{"compound": "BaSb2B2O7", "space_group": "R32, no. 155", "method": "r2SCAN meta-GGA", "rms displacement of Ba along c at 298 K [angstrom]": 0.103, "u_rms,⊥c(Ba, 298 K) [angstrom]": 0.110, "rms displacement of Sb along c at 298 K [angstrom]": 0.084, "u_rms,⊥c(Sb, 298 K) [angstrom]": 0.084, "rms displacement of B along c at 298 K [angstrom]": 0.093, "u_rms,⊥c(B, 298 K) [angstrom]": 0.080}
{"compound": "Cu2TiSe3", "space_group": "C2/m", "system": "at 300 K", "method": "r2SCAN meta-GGA", "a-axis lattice thermal conductivity of a single 100 nm grain [W/m·K]": 1.2, "grain-interior phonon thermal conductivity parallel to b at 100 nm grain size [W/m·K]": 2.0, "single-grain lattice thermal conductivity κl (c axis, 100 nm grain) [W/m·K]": 1.1}
{"compound": "Sr12Al14O33", "space_group": "I-4", "method": "r2SCAN meta-GGA", "remark": "has imaginary modes", "electronic dielectric constant": 2.70, "optical refractive index": 1.64, "birefringence Δn": 0.012, "below-gap reflectance": 0.059, "electronic polarizability αe [Å³ per formula unit]": 80.6, "ωLO,max [cm⁻¹]": 914}
{"compound": "chalcopyrite zinc tin diphosphide", "system": "hole-type charge carriers", "method": "r2SCAN + SOC", "Seebeck coefficient (1e+18 cm⁻³ doping, 600 K) [μV/K]": 621, "Seebeck coefficient (1e+19 cm⁻³ doping, 600 K) [μV/K]": 424, "Seebeck coefficient (1e+20 cm⁻³ doping, 600 K) [μV/K]": 234, "Seebeck coefficient (1e+21 cm⁻³ doping, 600 K) [μV/K]": 82}
{"compound": "monoclinic diarsenic triselenide", "method": "r2SCAN+rVV10", "average self-force constant of As [N/m]": 148, "average self-force constant of Se [N/m]": 112}
{"compound": "AgCu2TaS4", "space_group": "P-42m, no. 111", "method": "r2SCAN meta-GGA", "remark": "signs depend on the cell's orientation", "piezoelectric coefficient d14 [pC/N]": -3.8, "piezoelectric coefficient d36 [pC/N]": -4.7}
{"compound": "barium metaniobate (BaNb2O6)", "space_group": "Pbam, no. 55", "system": "calculated at 300 K", "method": "r2SCAN meta-GGA", "percentage ratio of third-order to harmonic forces under classical thermal sampling": 14, "four-phonon percentage of the total scattering rate of heat-carrying phonons": 8, "percentage of lattice thermal conductivity from wave-like tunnelling": 17}
{"compound": "Ti3SnO8", "space_group": "P2, no. 3", "method": "r2SCAN meta-GGA", "largest squared electromechanical coupling factor for thickness-shear vibration [%]": 8.3, "highest transverse thin-film piezoelectric coefficient e31,f [C m⁻²]": 1.97, "maximum energy harvesting figure of merit [GPa]": 9.2}